Relaxed structures from a DFT study of interstitial Ni at the As core of the Frank partial of vacancy type in GaAs (F-43m)

They can include metastable forms and reference structures, such as a clean host or a free molecule. Learned potentials proposed many of the starting structures, and made any amorphous part.

The host after the guest has left (308 As and 308 Ga atoms), relaxed in r2SCAN:
616
Lattice="21.3215 -21.2769 -1.8854 20.0624 21.2769 1.9412 0 0 16.0337" pbc="T T T"
Ga 10.268 -3.631 -0.104
As 19.388 -8.495 0.039
Ga 21.715 -7.757 0.045
Ga 14.807 -7.359 0.03
Ga 7.86 -6.639 0.029
As 21.715 -5.309 0.031
As 28.493 -5.169 0.049
As 14.829 -4.913 0.01
Ga 24.02 -4.549 0.037
Ga 17.183 -4.31 0.017
As 7.905 -4.166 0.013
Ga 3.345 -2.956 0.021
As 24.104 -2.112 0.027
As 17.227 -1.886 0.022
Ga 29.538 -1.684 0.044
Ga 19.549 -1.157 0.027
Ga 26.368 -1.225 0.021
As 3.491 -0.47 0.033
As 37.705 -0.35 0.049
As 19.101 -18.337 0.089
Ga 21.486 -17.574 0.096
As 21.579 -15.112 0.078
Ga 23.934 -14.334 0.083
Ga 16.952 -14.097 0.07
As 23.967 -11.872 0.067
As 17.011 -11.631 0.054
Ga 26.284 -11.039 0.068
Ga 19.361 -10.947 0.056
Ga 12.432 -10.399 0.059
As 26.289 -8.578 0.055
As 12.445 -7.942 0.056
Ga 28.515 -7.567 0.057
As 33.07 -7.453 0.067
Ga 35.27 -6.26 0.075
Ga 30.549 -3.865 0.057
As 35.275 -3.73 0.064
Ga 37.631 -2.848 0.062
As 13.625 -1.503 1.879
Ga 9.463 7.529 1.933
As 9.534 10.011 1.941
As 15.926 -8.255 2.03
As 8.966 -7.559 2.034
Ga 18.276 -7.614 2.037
Ga 11.315 -6.946 2.026
As 25.154 -5.317 2.049
As 18.294 -5.174 2.02
As 11.317 -4.453 2.005
Ga 20.612 -4.449 2.03
Ga 13.692 -3.953 1.972
As 4.51 -3.818 2.021
Ga 6.9 -3.137 2.023
As 20.682 -2.01 2.019
As 27.722 -1.94 2.045
Ga 22.993 -1.246 2.03
Ga 16.047 -1.018 1.992
As 7.191 -0.604 2.018
As 34.065 -0.296 2.043
Ga 4.806 0.332 2.007
Ga 38.944 0.46 2.049
Ga 31.875 1.001 2.03
As 22.988 1.182 2.023
As 16.146 1.375 2.031
Ga 25.297 1.957 2.025
Ga 18.448 2.114 2.026
As 4.931 2.829 2.01
As 32.155 3.484 2.018
Ga 34.541 4.038 2.02
As 25.293 4.365 2.017
As 18.526 4.542 2.042
Ga 27.64 4.933 2.016
Ga 20.821 5.308 2.026
As 7.314 6.21 1.983
As 34.656 6.525 2.005
As 27.721 7.365 2.004
As 14.007 7.541 2.024
As 20.857 7.747 2.001
Ga 30.101 7.866 2.003
Ga 16.265 8.534 2.008
Ga 23.168 8.485 2.001
As 30.126 10.323 1.989
As 23.19 10.928 1.987
As 16.281 10.99 1.986
Ga 11.68 11.329 1.96
Ga 25.528 11.605 1.986
Ga 18.59 11.849 1.984
As 25.56 14.053 1.971
As 18.623 14.311 1.969
Ga 20.964 15.1 1.97
As 21.035 17.562 1.958
As 22.67 -18.402 2.108
Ga 17.935 -17.484 2.093
As 25.112 -15.141 2.097
As 18.067 -15.006 2.078
Ga 20.43 -14.274 2.087
Ga 27.453 -14.282 2.108
As 20.489 -11.81 2.067
As 27.479 -11.781 2.084
As 13.551 -11.331 2.051
Ga 22.83 -11.046 2.079
Ga 15.904 -10.71 2.051
Ga 29.687 -10.595 2.068
As 22.85 -8.587 2.056
As 29.758 -8.133 2.059
Ga 25.162 -7.771 2.067
Ga 31.892 -6.767 2.067
Ga 27.406 -4.369 2.058
As 31.886 -4.256 2.058
Ga 34.052 -2.926 2.059
Ga 7.306 3.663 2.052
Ga 14.011 5.116 2.107
As 11.948 3.716 2.372
Ga 12.647 -0.498 3.939
As 10.639 6.988 3.948
As 19.961 20.879 3.944
Ga 12.44 -10.386 4.037
As 19.385 -8.495 4.043
As 12.449 -7.929 4.003
Ga 14.806 -7.333 4.014
Ga 7.86 -6.64 4.037
As 21.712 -5.307 4.037
As 14.821 -4.88 3.97
Ga 24.015 -4.545 4.05
Ga 17.181 -4.301 4.011
As 7.902 -4.167 4.03
Ga 3.346 -2.949 4.016
As 24.101 -2.109 4.039
As 17.221 -1.879 3.978
Ga 29.542 -1.689 4.02
Ga 19.546 -1.156 4.005
As 3.493 -0.465 3.986
Ga 1.152 0.403 3.989
As 30.536 0.507 4.038
Ga 35.356 0.523 4.038
As 26.397 1.158 4.041
As 19.547 1.276 4.031
Ga 21.853 2.026 4.018
Ga 14.981 2.153 4.037
As 35.615 3.055 4.03
Ga 3.735 3.662 4.011
As 28.733 4.125 4.038
As 21.912 4.46 4.034
Ga 31.121 4.485 4.034
Ga 24.22 5.199 4.04
As 31.212 6.943 4.012
Ga 33.577 7.485 4.01
As 24.271 7.629 4.009
As 17.463 7.809 4.004
Ga 12.816 8.235 4.005
Ga 26.612 8.282 3.989
Ga 19.756 8.605 4.001
As 12.866 10.69 3.975
As 26.645 10.716 3.984
As 19.758 11.05 3.988
Ga 29.02 11.256 3.989
Ga 15.107 11.764 3.982
Ga 22.082 11.809 3.986
As 15.138 14.248 3.967
As 22.124 14.266 3.974
Ga 24.477 14.981 3.975
Ga 17.455 15.129 3.968
As 17.494 17.6 3.954
Ga 19.861 18.402 3.956
As 19.102 -18.338 4.102
Ga 21.487 -17.577 4.112
As 21.592 -15.115 4.097
Ga 23.955 -14.34 4.116
Ga 16.946 -14.102 4.075
As 23.989 -11.876 4.089
As 17.005 -11.636 4.054
Ga 26.317 -11.05 4.115
Ga 19.353 -10.947 4.064
As 26.302 -8.587 4.076
Ga 21.71 -7.754 4.055
Ga 28.539 -7.593 4.085
As 33.065 -7.43 4.079
Ga 35.269 -6.249 4.081
As 28.507 -5.188 4.06
Ga 30.554 -3.87 4.063
As 35.276 -3.723 4.064
Ga 10.262 -3.617 4.103
Ga 37.632 -2.843 4.069
Ga 26.365 -1.222 4.052
As 37.705 -0.347 4.053
Ga 8.316 0.231 4.123
As 12.556 1.952 4.129
As 8.559 2.861 4.059
As 15.187 4.541 4.128
Ga 17.444 5.387 4.058
Ga 10.623 4.513 4.257
As 10.359 -1.188 4.723
Ga 28.614 1.834 4.793
As 13.831 -1.53 5.906
Ga 9.444 7.625 5.929
Ga 15.897 -10.717 6.046
As 15.92 -8.267 6.01
As 8.972 -7.573 6.04
Ga 18.267 -7.621 6.038
Ga 11.356 -7.089 6.032
As 18.284 -5.183 6.015
As 11.406 -4.659 6.004
Ga 20.601 -4.455 6.033
Ga 13.736 -3.987 5.976
As 4.457 -3.857 6.024
Ga 6.82 -3.177 6.013
As 20.654 -2.019 6.018
As 27.749 -1.949 6.05
Ga 22.97 -1.254 6.034
Ga 16.192 -1.042 6.019
As 6.902 -0.648 5.981
Ga 4.65 0.342 6.02
Ga 31.934 0.879 6.04
As 22.938 1.173 6.023
Ga 25.219 1.921 6.029
Ga 18.435 2.124 6.042
As 4.929 2.828 6.026
As 32.152 3.42 6.027
Ga 7.337 3.635 6.034
Ga 34.525 4.028 6.031
As 25.339 4.35 6.027
Ga 27.67 5.067 6.022
Ga 20.815 5.306 6.044
As 7.347 6.201 6
As 34.65 6.516 6.018
As 27.711 7.464 6.011
As 14.082 7.668 5.993
As 20.849 7.746 6.015
Ga 30.108 7.889 6.009
Ga 23.164 8.489 6.011
Ga 16.328 8.596 6
As 9.516 10.079 5.991
As 30.135 10.343 5.995
As 23.187 10.929 5.995
As 16.306 11.037 5.988
Ga 11.684 11.358 5.977
Ga 25.531 11.589 5.993
Ga 18.61 11.873 5.988
As 25.562 14.043 5.98
As 18.634 14.329 5.975
Ga 20.972 15.109 5.974
As 21.04 17.569 5.96
As 22.678 -18.406 6.122
Ga 17.932 -17.484 6.101
As 25.16 -15.149 6.128
As 18.063 -15.005 6.084
Ga 20.425 -14.273 6.092
Ga 27.533 -14.309 6.148
As 20.487 -11.81 6.071
As 27.54 -11.799 6.122
As 13.538 -11.31 6.056
Ga 22.827 -11.044 6.082
As 22.851 -8.584 6.061
As 29.777 -8.153 6.094
Ga 25.165 -7.767 6.074
Ga 31.889 -6.759 6.092
As 25.159 -5.314 6.054
Ga 27.418 -4.38 6.065
As 31.885 -4.245 6.071
Ga 34.066 -2.939 6.071
As 34.126 -0.326 6.052
Ga 38.953 0.459 6.058
As 16.117 1.363 6.055
As 18.515 4.549 6.069
Ga 13.997 5.269 6.12
Ga 29.784 -10.628 6.213
As 11.592 4.732 6.545
As 10.332 -1.229 7.254
Ga 28.615 1.835 7.265
As 10.853 6.885 7.753
Ga 10.259 -3.652 7.91
Ga 12.685 -0.824 7.942
Ga 8.215 0.077 7.924
As 19.382 -8.496 8.045
Ga 14.813 -7.392 8.01
Ga 7.853 -6.648 8.038
As 21.712 -5.308 8.038
As 14.841 -4.958 7.966
Ga 17.19 -4.342 8.025
As 7.893 -4.18 8.013
Ga 3.337 -2.974 8.032
As 24.106 -2.108 8.034
As 17.252 -1.922 8.024
Ga 19.566 -1.172 8.036
Ga 26.369 -1.221 8.034
As 3.477 -0.493 8.037
Ga 1.148 0.399 8.03
As 30.532 0.508 8.038
As 26.401 1.16 8.02
As 19.589 1.259 8.016
Ga 21.884 2.021 8.038
As 8.518 2.563 8.014
As 35.613 3.052 8.037
Ga 3.75 3.651 8.029
As 28.735 4.129 8.008
As 21.923 4.455 8.039
Ga 31.124 4.486 8.014
Ga 24.227 5.198 8.016
As 31.21 6.945 8.012
Ga 33.571 7.5 8.014
As 24.267 7.627 8.018
As 17.423 7.794 8.026
Ga 12.886 8.329 7.976
Ga 26.608 8.276 8.032
Ga 19.725 8.588 8.017
As 26.637 10.709 8.008
As 12.886 10.761 7.988
As 19.741 11.035 7.998
Ga 29.01 11.248 7.998
Ga 15.124 11.794 7.988
Ga 22.066 11.792 7.997
As 22.103 14.246 7.982
As 15.147 14.272 7.975
Ga 24.452 14.952 7.978
Ga 17.464 15.142 7.977
As 17.501 17.611 7.963
Ga 19.871 18.408 7.964
As 19.986 20.885 7.951
As 19.1 -18.337 8.11
Ga 21.485 -17.576 8.118
As 21.588 -15.114 8.099
Ga 23.949 -14.337 8.108
Ga 16.946 -14.096 8.081
As 23.98 -11.873 8.089
As 17.004 -11.631 8.057
Ga 26.308 -11.053 8.097
Ga 19.352 -10.946 8.067
Ga 12.429 -10.403 8.071
As 26.302 -8.587 8.079
As 12.444 -7.948 8.063
Ga 21.707 -7.755 8.057
Ga 28.542 -7.593 8.096
As 33.084 -7.433 8.086
Ga 35.275 -6.246 8.096
As 28.504 -5.188 8.077
Ga 24.015 -4.543 8.051
Ga 30.555 -3.875 8.083
As 35.28 -3.721 8.082
Ga 37.634 -2.842 8.081
Ga 29.544 -1.691 8.064
As 37.706 -0.346 8.067
Ga 35.356 0.521 8.065
Ga 15.066 2.156 8.116
As 15.079 4.549 8.147
Ga 17.378 5.363 8.07
Ga 10.956 3.115 8.271
As 12.749 1.476 8.731
As 13.733 -1.809 9.945
As 9.756 9.76 9.938
Ga 29.832 -10.736 9.998
As 15.926 -8.277 10.029
As 8.95 -7.576 10.05
Ga 18.274 -7.633 10.049
Ga 11.301 -6.985 10.041
As 18.303 -5.197 10.029
As 11.317 -4.503 10.017
Ga 20.616 -4.46 10.042
Ga 13.737 -4.194 9.998
As 4.477 -3.86 10.038
Ga 6.863 -3.218 10.037
As 20.702 -2.024 10.026
Ga 23.008 -1.251 10.042
Ga 16.097 -1.101 10.008
As 7.116 -0.726 10.024
Ga 4.768 0.273 10.024
Ga 31.873 1 10.047
As 23.015 1.177 10.034
As 16.273 1.298 10.019
Ga 25.316 1.958 10.039
Ga 18.543 2.1 10.032
As 4.954 2.757 10.022
Ga 7.365 3.483 10.036
As 32.153 3.483 10.036
Ga 34.538 4.037 10.037
As 25.305 4.365 10.036
As 18.52 4.528 10.048
Ga 27.649 4.932 10.033
Ga 20.817 5.307 10.038
As 7.43 5.997 10
As 34.651 6.524 10.02
As 27.723 7.364 10.02
As 13.977 7.663 10.034
As 20.838 7.744 10.023
Ga 30.101 7.866 10.018
Ga 23.154 8.48 10.02
Ga 16.248 8.565 10.02
As 30.123 10.322 10.004
As 23.18 10.922 10.004
As 16.281 11.018 10.002
Ga 11.635 11.354 9.989
Ga 25.52 11.599 10.002
Ga 18.588 11.855 9.999
As 25.552 14.045 9.986
As 18.623 14.316 9.985
Ga 20.961 15.095 9.985
As 21.03 17.556 9.973
As 22.683 -18.408 10.119
Ga 17.931 -17.482 10.109
As 25.167 -15.156 10.092
As 18.06 -15.002 10.091
Ga 20.422 -14.271 10.095
Ga 27.547 -14.333 10.088
As 20.481 -11.807 10.078
As 27.55 -11.824 10.069
As 13.547 -11.335 10.066
Ga 22.82 -11.042 10.083
Ga 15.902 -10.723 10.059
As 22.843 -8.582 10.067
As 29.801 -8.23 10.071
Ga 25.157 -7.765 10.071
Ga 31.893 -6.795 10.092
As 25.149 -5.311 10.061
Ga 27.403 -4.366 10.067
As 31.892 -4.274 10.082
Ga 34.052 -2.932 10.081
As 27.719 -1.937 10.059
As 34.063 -0.299 10.062
Ga 38.945 0.46 10.069
Ga 13.756 5.252 10.095
Ga 9.875 6.59 10.079
As 11.345 4.515 10.182
As 12.745 1.443 11.248
Ga 12.68 -0.872 11.949
Ga 15.055 2.124 11.922
As 12.448 -7.949 12.024
Ga 14.823 -7.417 12.046
As 14.861 -4.995 12.016
Ga 17.202 -4.347 12.03
Ga 3.335 -2.975 12.04
As 17.274 -1.928 11.989
Ga 29.54 -1.692 12.038
Ga 19.584 -1.178 12.018
As 3.48 -0.494 12.016
Ga 1.15 0.396 12.011
As 19.607 1.253 12.038
Ga 21.895 2.02 12.032
As 35.612 3.055 12.047
Ga 3.759 3.645 12.01
As 15.07 4.515 12.013
As 21.919 4.453 12.04
Ga 17.364 5.351 12.027
As 31.209 6.94 12.028
Ga 33.573 7.483 12.026
As 24.265 7.625 12.023
As 17.405 7.781 12.023
Ga 26.606 8.275 12.004
Ga 12.79 8.354 12.045
Ga 19.709 8.58 12.024
As 26.635 10.707 12
As 12.889 10.777 12.002
As 19.733 11.028 12.006
Ga 29.01 11.243 12.005
Ga 15.121 11.794 12.011
Ga 22.059 11.786 12.005
As 22.102 14.241 11.991
As 15.15 14.269 11.99
Ga 24.453 14.949 11.993
Ga 17.461 15.138 11.988
As 17.498 17.606 11.973
Ga 19.863 18.401 11.974
As 19.962 20.877 11.962
As 19.103 -18.337 12.114
Ga 21.49 -17.577 12.118
As 21.591 -15.114 12.096
Ga 23.956 -14.343 12.09
Ga 16.943 -14.098 12.093
As 23.989 -11.877 12.078
As 17 -11.631 12.075
Ga 26.321 -11.057 12.063
Ga 19.349 -10.947 12.08
Ga 12.434 -10.401 12.056
As 26.303 -8.592 12.067
As 19.38 -8.496 12.064
Ga 21.705 -7.755 12.069
Ga 28.546 -7.608 12.055
As 33.068 -7.454 12.113
Ga 7.847 -6.662 12.06
Ga 35.267 -6.26 12.106
As 21.708 -5.308 12.058
As 28.508 -5.198 12.057
Ga 24.011 -4.545 12.064
As 7.887 -4.196 12.058
Ga 30.552 -3.874 12.074
Ga 10.257 -3.681 12.123
As 35.276 -3.73 12.086
Ga 37.631 -2.847 12.089
As 24.1 -2.109 12.06
Ga 26.363 -1.222 12.067
As 37.704 -0.349 12.072
Ga 8.209 0.062 12.127
As 30.534 0.505 12.056
Ga 35.355 0.523 12.055
As 26.394 1.158 12.065
As 8.522 2.551 12.08
Ga 10.991 3.043 12.055
As 28.733 4.121 12.058
Ga 31.12 4.483 12.052
Ga 24.223 5.196 12.053
As 10.976 6.791 12.24
As 10.331 -1.256 12.726
Ga 28.612 1.83 12.816
As 13.901 -1.673 13.897
As 11.406 -4.684 14.034
Ga 13.757 -4.091 13.999
As 4.455 -3.862 14.048
Ga 16.23 -1.055 13.994
Ga 4.655 0.336 14.035
As 16.152 1.347 13.975
Ga 18.458 2.11 14.01
As 4.948 2.82 14.022
As 32.151 3.419 14.045
Ga 7.365 3.631 14.047
Ga 34.524 4.029 14.049
As 25.334 4.346 14.045
As 18.498 4.537 14.031
Ga 27.666 5.063 14.039
Ga 20.799 5.299 14.033
As 7.382 6.177 14.007
As 34.648 6.517 14.035
Ga 9.573 7.469 14.039
As 27.707 7.459 14.027
As 14.005 7.559 14.017
As 20.837 7.739 14.026
Ga 30.103 7.882 14.027
Ga 16.256 8.528 14.045
Ga 23.153 8.48 14.024
As 9.56 9.968 14.015
As 30.128 10.334 14.013
As 23.177 10.919 14.012
As 16.282 10.988 14.011
Ga 11.682 11.323 14.022
Ga 25.522 11.576 14.011
Ga 18.585 11.845 14.011
As 25.549 14.027 14
As 18.62 14.307 13.994
Ga 20.958 15.091 13.993
As 21.028 17.553 13.979
As 22.677 -18.404 14.129
Ga 17.934 -17.482 14.115
As 25.118 -15.143 14.113
As 18.065 -15.002 14.098
Ga 20.428 -14.272 14.099
Ga 27.465 -14.293 14.103
As 20.489 -11.809 14.083
As 27.482 -11.787 14.097
As 13.538 -11.312 14.078
Ga 22.83 -11.046 14.082
Ga 15.9 -10.723 14.084
Ga 29.682 -10.585 14.087
As 22.849 -8.586 14.072
As 15.922 -8.275 14.069
As 29.757 -8.125 14.09
Ga 25.164 -7.772 14.071
As 8.966 -7.583 14.063
Ga 18.269 -7.624 14.068
Ga 11.351 -7.109 14.054
Ga 31.888 -6.755 14.101
As 25.156 -5.318 14.065
As 18.288 -5.187 14.054
Ga 20.604 -4.458 14.061
Ga 27.414 -4.381 14.062
As 31.882 -4.244 14.088
Ga 6.82 -3.191 14.059
Ga 34.065 -2.939 14.088
As 20.657 -2.021 14.053
As 27.743 -1.949 14.06
Ga 22.972 -1.257 14.059
As 6.905 -0.667 14.075
As 34.125 -0.326 14.07
Ga 38.952 0.458 14.076
Ga 31.932 0.879 14.057
As 22.935 1.171 14.058
Ga 25.216 1.918 14.056
Ga 13.971 5.119 14.082
As 12.041 3.494 14.291
As 10.362 -1.22 15.245
Ga 28.611 1.836 15.288
Ga 12.718 -0.62 15.72
Ga 8.315 0.19 15.941
Ga 1.152 0.401 16.047
As 26.398 1.157 16.046
As 19.54 1.274 16.045
As 12.698 1.777 16
Ga 15.084 2.137 16.015
Ga 3.747 3.66 16.02
As 28.731 4.13 16.027
As 21.901 4.456 16.044
Ga 31.121 4.486 16.033
Ga 24.211 5.194 16.028
As 31.21 6.944 16.031
Ga 33.571 7.499 16.033
As 24.264 7.622 16.03
As 17.444 7.796 16.042
Ga 12.824 8.143 16.039
Ga 26.605 8.271 16.047
Ga 19.738 8.595 16.034
As 12.874 10.627 16.016
As 26.633 10.703 16.025
As 19.744 11.037 16.016
Ga 29.005 11.24 16.018
Ga 15.099 11.741 16.012
Ga 22.068 11.793 16.016
As 15.135 14.234 15.995
As 22.102 14.245 16.001
Ga 24.45 14.949 15.999
Ga 17.452 15.122 15.995
As 17.496 17.597 15.981
Ga 19.866 18.4 15.983
As 19.984 20.879 15.971
As 30.531 0.512 16.056
Ga 35.357 0.523 16.08
Ga 21.846 2.023 16.062
As 8.503 2.787 16.086
As 35.616 3.053 16.053
As 15.192 4.529 16.094
Ga 17.444 5.374 16.062
As 10.719 6.732 16.08
Ga 10.655 4.157 16.211
